Computed values

r2SCAN run on Na4SnSe4(001) slab (P-42_1c), film thickness 10.9 Å finished: mean nearest-neighbour distance = 2.706 angstrom, slab thickness between the outermost nuclei = 10.06 angstrom, shortest nearest-neighbor distance = 2.520 angstrom
HSE06 run on Sc2Te3 (Immm), (010) surface, 11.5 Å film finished: mean nearest-neighbour distance = 2.844 angstrom, slab thickness between the outermost nuclei = 9.626 angstrom, shortest nearest-neighbor distance = 2.783 angstrom
HSE06 run on Cr2TeO6(001) slab (P4_2/mnm), film thickness 18.3 Å finished: mean nearest-neighbour distance = 1.861 angstrom, slab thickness between the outermost nuclei = 17.95 angstrom
PBEsol run on Sc3RuAg2, (110) film, about 9 Å thick (on the ordered crystal's own axes), with Cu for the outermost Ag finished: mean nearest-neighbour distance = 2.687 angstrom, separation of the outermost nuclei along the surface normal = 6.850 angstrom, nearest-neighbour separation between a substitutional atom and the host film = 2.627 angstrom
r2SCAN run on Ta3Ni2(110) slab (I4/mmm), film thickness 8.9 Å finished: mean nearest-neighbour distance = 2.553 angstrom, slab thickness between the outermost nuclei = 6.690 angstrom, shortest nearest-neighbor distance = 2.459 angstrom
PBEsol run on TiFeCuAl(110) slab (F-43m), film thickness 8.3 Å (remark: doubtful) finished: mean nearest-neighbour distance = 2.465 angstrom, slab thickness between the outermost nuclei = 6.254 angstrom, shortest nearest-neighbor distance = 2.385 angstrom
PBEsol run on iron thiochromite(010) slab (C2/m), film thickness 4.7 Å finished: mean nearest-neighbour distance = 2.153 angstrom, slab thickness between the outermost nuclei = 3.897 angstrom, shortest nearest-neighbor distance = 2.000 angstrom
r2SCAN run on WCr (P4/nmm), (001) surface, 12.0 Å film finished: mean nearest-neighbour distance = 2.537 angstrom, slab thickness between the outermost nuclei = 10.10 angstrom, shortest nearest-neighbor distance = 2.506 angstrom
r2SCAN run on RuCu(11-20) slab (P-6m2), film thickness 5.2 Å finished: mean nearest-neighbour distance = 2.447 angstrom, slab thickness between the outermost nuclei = 3.643 angstrom, shortest nearest-neighbor distance = 2.402 angstrom
r2SCAN run on strontium sulphite(010) slab (P2_1/m), film thickness 7.9 Å finished: mean nearest-neighbour distance = 1.728 angstrom, slab thickness between the outermost nuclei = 7.476 angstrom, shortest nearest-neighbor distance = 1.507 angstrom
r2SCAN run on MoGeO4(110) slab (I4_1md), film thickness 6.8 Å finished: mean nearest-neighbour distance = 1.812 angstrom, slab thickness between the outermost nuclei = 6.884 angstrom, shortest nearest-neighbor distance = 1.714 angstrom
r2SCAN run on YHf5N6 (C2/m), (010) surface, 14.5 Å film finished: mean nearest-neighbour distance = 2.216 angstrom, slab thickness between the outermost nuclei = 12.83 angstrom, shortest nearest-neighbor distance = 2.088 angstrom
PBEsol run on RhNi4 (I4/m), (110) surface, 4.0 Å film finished: mean nearest-neighbour distance = 2.385 angstrom, slab thickness between the outermost nuclei = 2.951 angstrom, shortest nearest-neighbor distance = 2.370 angstrom
r2SCAN run on AgSnCrSe3(110) slab (Cmcm), film thickness 10.8 Å finished: mean nearest-neighbour distance = 2.555 angstrom, slab thickness between the outermost nuclei = 10.11 angstrom, shortest nearest-neighbor distance = 2.447 angstrom
PBEsol run on LaFeSi2(001) slab (Cmcm), film thickness 4.0 Å finished: mean nearest-neighbour distance = 2.399 angstrom, slab thickness between the outermost nuclei = 2.140 angstrom, shortest nearest-neighbor distance = 2.282 angstrom
HSE06 run on ordered Cd0.5Zn0.5O(110) slab (Cmc2_1), film thickness 9.1 Å (remark: doubtful: the cells may differ in a second way, such as a distortion that only some of them made, so their differences needn't come from the stated change) finished: mean nearest-neighbour distance = 1.977 angstrom, slab thickness between the outermost nuclei = 8.511 angstrom, shortest nearest-neighbor distance = 1.857 angstrom
r2SCAN run on Pd5Ag(010) slab (Cmmm), film thickness 11.7 Å finished: mean nearest-neighbour distance = 2.765 angstrom, slab thickness between the outermost nuclei = 9.870 angstrom, shortest nearest-neighbor distance = 2.758 angstrom
HSE06+D3 run on CaBiBS4 (C2/m), ultrathin sheet, number of layers: 1 finished: mean nearest-neighbour distance = 2.136 angstrom, separation of the outermost nuclei along the surface normal = 6.168 angstrom, lattice parameter a = 6.157 angstrom, lattice parameter b = 12.85 angstrom
r2SCAN run on Ta2RuN3(10-10) slab (P-62m), film thickness 4.4 Å finished: mean nearest-neighbour distance = 1.967 angstrom, slab thickness between the outermost nuclei = 3.354 angstrom, shortest nearest-neighbor distance = 1.967 angstrom
r2SCAN run on MgTaPt2 (P4/mmm), (110) surface, 6.1 Å film finished: mean nearest-neighbour distance = 2.750 angstrom, slab thickness between the outermost nuclei = 4.665 angstrom, shortest nearest-neighbor distance = 2.702 angstrom
r2SCAN run on MgSc4C2S (P-6m2), (11-20) surface, 6.7 Å film finished: mean nearest-neighbour distance = 2.299 angstrom, slab thickness between the outermost nuclei = 5.693 angstrom, shortest nearest-neighbor distance = 2.101 angstrom
PBEsol run on LiFePb2O6, film with its surfaces parallel to the (010) planes, roughly 8 angstroms thick, using the ordered phase's crystallographic axes, outermost lead atoms replaced by hafnium finished: mean nearest-neighbour distance = 1.889 angstrom, separation of the outermost nuclei along the surface normal = 6.484 angstrom, nearest-neighbour separation between a substitutional atom and the host film = 1.949 angstrom
r²SCAN+D3(BJ) run on 1T'-tungsten(IV) telluride (P2_1/m), ultrathin sheet, 2L finished: mean nearest-neighbour distance = 2.742 angstrom, separation of the outermost nuclei along the surface normal = 11.29 angstrom, mean interlayer distance = 7.147 angstrom
r2SCAN run on WCoGe (P-62m), (10-10) surface, 20.7 Å film finished: mean nearest-neighbour distance = 2.404 angstrom, slab thickness between the outermost nuclei = 19.93 angstrom, shortest nearest-neighbor distance = 2.279 angstrom